## amorphous Al62Sr25La13 oxynitride with 20% N
r²SCAN+rVV10 results
remark: a learned potential made the glass
mass density (ρ): 4.000 g/cm3
Young's modulus: 102 GPa
mean number of nearest neighbours around a cation: 5.03
average bond length d_avg: 2.190 Å
per-atom formation energy: -2.88 eV per atom

## amorphous Hf75Zr19Al6 oxide
DFT (r2SCAN) results
remark: a learned potential made the glass
dielectric constant κ (static): 19.5

## SiO2-Al2O3-B2O3-P2O5 glass (23 mol% Al2O3, 14.8 mol% B2O3 and 10.4 mol% P2O5, balance SiO2)
r²SCAN with HSE06's shift results
remark: a learned potential made the glass
calculated Tauc-plot optical bandgap: 7.20 eV
refractive index n at λ = 633 nm: 1.508

## Sn0.36In0.32Zn0.32O1.52 glass
r²SCAN+rVV10 results
remark: a learned potential made the glass
mass density (ρ): 6.479 g/cm3
Young's modulus: 110 GPa
mean number of nearest neighbours around a cation: 5.33
average bond length d_avg: 2.081 Å
per-atom formation energy: -1.72 eV per atom

## Te58As22Ge10Sb10 glass
r²SCAN with HSE06's shift results
remark: a learned potential made the glass; this method failed a lab check: Tauc gap, between like materials
calculated Tauc-plot optical bandgap: 0.668 eV

## SnO2-WO3-MgO glass (16 mol% WO3 and 13 mol% MgO, balance SnO2)
r²SCAN+rVV10 results
remark: a learned potential made the glass
mass density (ρ): 6.274 g/cm3
Young's modulus: 110 GPa
mean number of nearest neighbours around a cation: 5.67
average bond length d_avg: 2.028 Å
per-atom formation energy: -1.94 eV per atom

## Se47Ge32S21 glass
r²SCAN with HSE06's shift results
remark: a learned potential made the glass; this method failed a lab check: Tauc gap, between like materials
calculated Tauc-plot optical bandgap: 1.47 eV

## Te40Se37Ge23 glass
r²SCAN with HSE06's shift results
remark: a learned potential made the glass
refractive index n at λ = 1550 nm: 3.211

## S54Sb23Se23 glass
r²SCAN+rVV10 results
remark: a learned potential made the glass
mass density (ρ): 3.767 g/cm3
Young's modulus: 17.2 GPa
average bond length d_avg: 2.409 Å
per-atom formation energy: -0.0409 eV per atom

## S56As35Ge9 glass
DFT (r2SCAN) results
remark: a learned potential made the glass
dielectric constant κ (static): 8.09

## Hf0.5Zr0.42Ge0.08O2 glass
r²SCAN+rVV10 results
remark: a learned potential made the glass
mass density (ρ): 7.353 g/cm3
Young's modulus: 142 GPa
mean number of nearest neighbours around a cation: 6.32
average bond length d_avg: 2.099 Å
per-atom formation energy: -3.53 eV per atom

## BaO-doped TeO2 glass (13 mol% BaO)
r²SCAN+rVV10 results
remark: a learned potential made the glass
mass density (ρ): 5.581 g/cm3
Young's modulus: 39.6 GPa
mean number of nearest neighbours around a cation: 4.71
average bond length d_avg: 2.191 Å
per-atom formation energy: -1.33 eV per atom

## SiO2-doped La2O3 glass (21.4 mol% SiO2)
r²SCAN with HSE06's shift results
remark: a learned potential made the glass
calculated Tauc-plot optical bandgap: 5.15 eV
refractive index n at λ = 633 nm: 2.034

## amorphous Fe57Co31B12
DFT (r2SCAN) results
remark: a learned potential made the glass
mass density (ρ): 7.833 g/cm3
mean coordination number (MCN): 12.5
average bond length d_avg: 2.504 Å
per-atom formation energy: 0.0388 eV per atom

## amorphous As31Ge31S38
r²SCAN with HSE06's shift results
remark: a learned potential made the glass
refractive index n at λ = 1550 nm: 3.045

## Al0.56Hf0.44O1.41N0.21 glass
r²SCAN with HSE06's shift results
remark: a learned potential made the glass
calculated Tauc-plot optical bandgap: 4.45 eV
refractive index n at λ = 633 nm: 1.983